Calculated properties

Crystal, Symmetry, System, Method, Remark, Result
YPd2Tl3, P6/mmm, -, rev-vdW-DF2, -, heat of formation -0.1 eV/atom
Ba2OHI, P1, -, r2SCAN50, doubtful: it includes the strain energy of another functional's geometry, energy per atom referenced to the C2/m atomic arrangement 43.38 meV/atom
CrPt5P, P4/mmm, spins alternating (001) planes, DFT (PBEsol), -, average DOS within approximately ±0.4 eV of the Fermi level 0.776 states/eV per atom; largest on-site spin moment 2.809 Bohr magnetons; total energy with respect to the ferromagnetically initialized calculation 39.35 meV per Cr atom
monoclinic BaSi4O9, "C2, No. 5", -, HISS, without LO-TO splitting, highest-frequency Γ mode without LO–TO splitting 1065 cm-1
hexagonal LaGa2, "P6/mmm, No. 191", uniaxial strain ∥ [1-100]: -2%, MS2, -, average DOS within approximately ±0.2 eV of the Fermi level 0.544 states/eV per atom; average Fermi velocity 4.792 10⁵ m/s; strain energy per atom 4.700 meV/atom; applied uniaxial stress (σ > 0 for tension) -3.068 GPa
CdZn5Se4Te2, P31m, -, HSE06 hybrid DFT, -, heat of formation -0.8 eV/atom
orthorhombic Nb5P, "Cmmm, No. 65", -, DFT (PBEsol), -, heat of formation -0.3 eV/atom
TiZnSn, P63/mmc, -, DFT-LDA, -, average DOS within approximately ±0.2 eV of the Fermi level 1.094 states/eV per atom; spin polarisation near the Fermi level 8.07 %; largest on-site spin moment 0.278 Bohr magnetons
Pb3Mg3SSe5, P3m1, -, HSE06 hybrid DFT, -, unit-cell edge length a 4.064 Å; cell length c 20.36 Å; ρ 6.395 g cm⁻³; average nearest-neighbor distance ⟨dNN⟩ 2.842 Å; d_min(Pb–first shell) 2.987 Å; maximum first-shell bond length around lead 3.067 Å
Mg2IrZnO6, R3, -, MACE-MPA-0 (machine-learned potential), -, bulk elastic modulus 116 GPa
trigonal Al3B5N5P3, "P3m1, No. 156", -, r2SCAN+D3(BJ), -, average DOS within approximately ±0.4 eV of the Fermi level 0.280 states/eV per atom
monoclinic HfScCu2Si2, "P21/m, No. 11", "(100)-plane biaxial strain: +2.4%, cell clamped out of plane", PET-OMAD-S (machine-learned potential), -, "strain energy per atom 15.99 meV/atom; average in-plane normal stress (+ tensile, − compressive) 6.756 GPa"